Compound; Space group; System; Theory; Remark; Result
BeCu2BrCl3; Cm; -; r2SCAN; -; atomic volume 21 A^3/atom
ZrGe2O6; P-31m; -; r2SCAN; -; incompressibility 235 GPa
VWO5; Amm2; -; HISS; doubtful; calculated electronic band gap 0.8 eV
Ba-Au-Ga compound Ba4AuGa; P4/mmm; -; r2SCAN; -; atomic volume 43 A^3/atom
CuAgAl2S2Se2; P1; -; mBJ; -; calculated lowest direct band-gap energy E_dir 2.148 eV
Ru5Ge; P-3m1; -; HSE06; -; lowest Γ-point phonon frequency excluding acoustic modes (imaginary reported as negative) -151.1 cm⁻¹
Hf6N2O; P-31m; at 2.5 GPa; HSE06; -; calculated electronic band gap 0.0 eV
zirconium selenide Zr2Se; P-3m1; fixed Zr2S cell; HSE06; without LO-TO splitting; highest optical phonon frequency at Γ 285 cm⁻¹
rubidium sodium zirconium fluoride RbNaZrF6; P312; -; PET-MAD-S 1.6 (machine-learned potential); -; "C44 13.43 GPa; Poisson's ratio ν_H in the Hill approximation 0.310; longitudinal sound velocity v_l (polycrystalline) 3.491 km s⁻¹; polycrystalline transverse sound velocity 1.830 km s⁻¹; Θ_D (elastic) 228.1 K"
Sr-Au-Ag compound SrAuAg; P-6m2; -; mBEEF; -; "N(E) within ~0.2 eV of E_F 0.331 states/eV per atom; average Fermi velocity 7.623 10⁵ m/s"
SiGe7; P-4m2; [110] axis strained uniaxially by -3%; PBEsol; -; calculated electronic band gap 0.0 eV
Cu-Al compound CuAl3; Pmmn; -; LDA; -; atomic volume 14 A^3/atom
W-Ni-Au compound WNi2Au; P4/mmm; fixed WNi2Cu cell; HSE06; -; calculated electronic band gap 0.0 eV
Zr2Si2SeS; P4mm; -; PBEsol; -; incompressibility 118 GPa
scandium gallium nitride Sc2GaN3; I4/mmm; under biaxial strain of -1% in the (001) plane; PET-OMAD-S (machine-learned potential); -; atomic volume 11 A^3/atom
ruthenium boride RuB; I4_1md; -; rev-vdW-DF2; -; "N(E) within ~0.2 eV of E_F 0.660 states/eV per atom; average Fermi velocity 3.070 10⁵ m/s"
CsRbHOCl; P1; +1.5% biaxial strain in the (001) plane; HSE06; -; calculated lowest direct band-gap energy E_dir 4.673 eV
Sr3Sc4O9; R-3m; -; PBEsol; -; "m_h* (harmonic average over directions) 1.245 m_0; isotropic shear modulus μ (Hill approximation) 61.73 GPa; Young's modulus E in the Hill approximation 159.6 GPa; C11 230.1 GPa; C12 79.08 GPa; C13 62.00 GPa"
ScW; P4/nmm; on the lattice of TiW; LDA; -; "N(E) within ~0.2 eV of E_F 0.821 states/eV per atom; average Fermi velocity 3.986 10⁵ m/s"
yttrium gallium aluminum nitride YGa2AlN4; Pmm2; -; r2SCAN+D3(BJ); -; formation energy -1.1 eV per atom
B4N2PAs; P3m1; -; PBEsol; without LO-TO splitting; highest optical phonon frequency at Γ 1017 cm⁻¹
YScPdZn; Amm2; -; r2SCAN+SOC; -; formation energy -0.6 eV per atom
Sn2TeS3; R-3m; -; B1WC; -; atomic volume 25 A^3/atom
Li2InBS4; I-4; -; AFQMC; -; crystal binding energy relative to isolated atoms 4.029 eV per atom